Simulation summary

## Bi3SbSeTe5 (R3m), pressurized to 2 GPa
HSE06+D3 results
volume per atom: 31.1 Å3/atom

## ZnSbAs (P213), at 1 GPa
PET-OMat-S (machine-learned potential) results
volume per atom: 22.2 Å3/atom

## Sr6SnSiNF (F-43m)
HSE06 hybrid DFT results
volume per atom: 27.6 Å3/atom

## Fe4Co3Mn (I4/mmm)
MACE-MPA-0 (machine-learned potential) results
volume per atom: 11.6 Å3/atom

## tetragonal SnTiO3 (P4mm)
WC results
volume per atom: 12.9 Å3/atom

## NbOBrI2 (C2/m)
rev-vdW-DF2 results
volume per atom: 29.1 Å3/atom

## MoReTe4 (P-6m2)
rev-vdW-DF2 results
volume per atom: 25.5 Å3/atom

## Zn2Pb2GeO8 (C2/m)
DFT (PBEsol) results
volume per atom: 13.3 Å3/atom

## NiPt6In (P4/mmm), -1% biaxial strain in the (100) plane
DFT (PBEsol) results
volume per atom: 14.8 Å3/atom

## CoPt2Pd2 (I4/mmm), pressurized to 5 GPa
SevenNet-l3i5 (machine-learned potential) results
volume per atom: 14.2 Å3/atom

## Ge4Si3C (R3m), +1.5% isotropic strain within the (11-20) plane
r2SCAN meta-GGA results
volume per atom: 19.4 Å3/atom

## HfTi2Zn2Al2 (C2/m)
r2SCAN meta-GGA results
volume per atom: 16.3 Å3/atom